Simulation summary

* CoScTe in F-43m: r2SCAN + spin-orbit coupling valence-band split-off energy 0.090 eV, spin splitting of the valence band 0.00 meV, spin splitting Δ_CB 0.00 meV